First-principles data

crystal & space group & case & functional & remark & result \\
\hline
HfZrTiGeO8 & I-4 & - & PBEsol & - & cell parameter a 4.899 Å; c lattice constant 10.41 Å \\
germanium(II) selenide & - & substitutional chlorine impurity at the selenium site ($\mathrm{Cl_{Se}}$) in a sheet, under -1% of biaxial strain in its plane, 1 in 16 & PBE & - & cell parameter a 3.625 Å; separation of the outermost nuclei along the surface normal 2.030 Å; avg. dopant–NN distance (3 neighbors) 2.681 Å; ΔA$_{atom}$/A$_{atom}$ 0.000 % \\
Cl1 Hf2 P1 Si2 & No. 99 & - & PBEsol & - & cell parameter a 3.534 Å; c lattice constant 7.953 Å; mass density 8.017 g/cc; avg. NN distance r$_{NN}$ 2.606 Å; mean separation ⟨d⟩ between chlorine and its 13 closest neighbors 3.074 Å \\
B1 lead monoselenide & - & substitutional tellurium impurity at the selenium site ($\mathrm{Te_{Se}}$), 1 in 16 & PBE & - & cell parameter a 6.242 Å; avg. dopant–NN distance (6 neighbors) 3.198 Å; atomic volume change ΔΩ/Ω$_0$ 1.137 % \\
Cd1 Mn1 O2 & No. 166 & substitutional bismuth impurity at the manganese site ($\mathrm{Bi_{Mn}}$), 1 in 7 & PBE & not the ground state & cell parameter a 3.311 Å; c lattice constant 16.38 Å; avg. dopant–NN distance (6 neighbors) 2.387 Å; atomic volume change ΔΩ/Ω$_0$ 4.700 % \\
alpha-elemental iron & - & manganese on a lattice site ($\mathrm{Mn_{Fe}}$), 3.12% Mn & PBEsol & - & cell parameter a 2.786 Å; avg. dopant–NN distance (8 neighbors) 2.404 Å; atomic volume change ΔΩ/Ω$_0$ -0.172 % \\
Ga1 P1 S1 Zn1 & No. 160 & substitutional selenium impurity at the sulfur site ($\mathrm{Se_{S}}$), 1 in 7 & r²SCAN & - & cell parameter a 3.845 Å; c lattice constant 18.91 Å; avg. dopant–NN distance (4 neighbors) 2.455 Å; atomic volume change ΔΩ/Ω$_0$ 1.038 % \\
B1 Fe1 Ni1 & No. 38 & substitutional platinum impurity at the nickel site ($\mathrm{Pt_{Ni}}$) (site 2 of 3), 1 in 8 & PBE & - & cell parameter a 4.268 Å; b lattice parameter 7.161 Å; c lattice constant 7.195 Å; avg. dopant–NN distance (15 neighbors) 2.549 Å; atomic volume change ΔΩ/Ω$_0$ 2.841 % \\
gallium monophosphide & No. 119 & under +1.2% of biaxial strain in the (001) plane & PBE & - & cell parameter a 3.938 Å; c lattice constant 5.448 Å \\
kesterite-type copper zinc tin sulphide & - & substitutional indium impurity at the tin site ($\mathrm{In_{Sn}}$), 1 in 4 & PBEsol & - & cell parameter a 5.367 Å; c lattice constant 10.82 Å; avg. dopant–NN distance (4 neighbors) 2.463 Å; atomic volume change ΔΩ/Ω$_0$ -0.113 % \\
Ge3Si3N8 & R-3m & - & PBEsol & - & cell parameter a 5.654 Å; c lattice constant 13.84 Å \\
C3 Nb2 Ta1 & No. 164 & substitutional titanium impurity at the niobium site ($\mathrm{Ti_{Nb}}$), 1 in 8 & r²SCAN & - & cell parameter a 3.158 Å; c lattice constant 7.735 Å; avg. dopant–NN distance (6 neighbors) 2.216 Å; atomic volume change ΔΩ/Ω$_0$ -0.735 % \\